Simulation summary

KBaPuO₄ (space group I4mm)
functional: DFT-r2SCAN
me* in the ab plane: 5.6 m_e

Fr₃Ag₃Bi₂ (space group R3̄m)
functional: r2SCAN+rVV10
me* in the ab plane: 0.23 m_e
me*[001]: 0.18 m_e

PaI₃Br (space group C2/m)
functional: r2SCAN+rVV10
b-axis electron effective mass: 4.1 m_e
electron effective mass perpendicular to the ab plane: 47 m_e

Bi₁₇W₃O₃₃ (space group P1)
functional: r2SCAN+U
effective mass of electrons at an angle of 22° to [101̄]: 1.3 m_e
effective mass of electrons at an angle of 24° to [111]: 2.3 m_e
effective mass of electrons at an angle of 12° to [11̄1]: 4.5 m_e